CrFeCo2 in I-4m2, (100) surface, 6.9 Å film by DFT-PBEsol (remark: doubtful) → density of states within about 0.2 eV of the Fermi level 1.233 states/eV per atom, spin polarisation near the Fermi level -40.61 %, largest spin moment on one atom 2.672 μB